Computed values

When Hg3PI3 [Pm] is calculated with mBJ, the CBM effective mass is 0.19 m₀.

We ran r²SCAN+D4+SOC on LiSb3O4Br2 [Amm2] and found that its cell volume per atom is 17.3 Å3/atom.

When Pd2Pt6Si [Immm] is calculated with LDA (VWN), the DOS near EF (about ±0.2 eV) is 1.054 states/eV per atom.

We ran DD-RSH-CAM on ScB4As5 [I-4] and found that its calculated E_gap is 1.66 eV.

We ran GGA-PBEsol on TiTaFeCo [F-43m] and found that its ΔHf is -0.29 eV per atom.

We ran WC on ordered In0.5Al0.5BP2 [I-42m] (remark: doubtful) and found that its CBM effective mass is 0.47 m₀.

We ran PBEsol+DMFT on hcp Co [P63/mmc] (-2.4% uniaxial strain along [1-100], other dimensions held) and found that its largest long-lived d-shell local moment in the paramagnetic state is 0.585 Bohr magnetons, its maximum instantaneous local moment of a d shell is 1.563 Bohr magnetons and its quasiparticle mass renormalisation is 1.917.

When ordered In0.75Al0.25Sb [Pc] is calculated with HSE, the density is 5.323 g cm⁻³, the nearest-neighbor distance averaged over all atoms is 2.748 angstrom, the a-axis length is 7.893 angstrom, the b-axis length is 9.119 angstrom, the unit-cell parameter c is 7.891 angstrom and the conventional unit cell angle β is 109.4 degrees.

We ran GGA-PBEsol on CuPdSn6 [R-3] (on the lattice of CuAuSn6) and found that its DOS near EF (about ±0.2 eV) is 0.464 states/eV per atom.

We ran HSE on Ba2CdSeO6 [Fm-3m] (remark: doubtful) and found that its mh* (harmonic average over directions) is 1.532 m₀.

We ran GGA-PBEsol on NaCrHfTe4 [Cm] (spins alternating (001) planes) and found that its cell volume per atom is 29.7 Å3/atom.

We ran LDA on BaAg2Al [Cmcm] and found that its DOS near EF (about ±0.2 eV) is 0.634 states/eV per atom.

We ran r²SCAN on ordered Cd0.2Mg0.8S0.4Se0.6 [Imm2] and found that its density is 3.352 g cm⁻³, its nearest-neighbor distance averaged over all atoms is 2.517 angstrom, its a-axis length is 4.155 angstrom, its b-axis length is 4.163 angstrom, its unit-cell parameter c is 29.25 angstrom and its mean bond length between the Mg site and its 4 nearest neighbours is 2.530 angstrom.

When NiAuCu3In [P-6m2] is calculated with LDA, the calculated E_gap is 0.00 eV.

When a 2D form of ZnI2 (zinc iodide) is calculated with LDA, the mean in-plane stiffness (2D Young's modulus) is 36.58 N/m.

When ordered Cs0.5Rb1.5PI5 [Pmm2] is calculated with PET-MAD-S 1.6 (machine-learned potential) (remark: without LO-TO splitting), the highest-frequency Γ mode without LO–TO splitting is 328 cm^-1.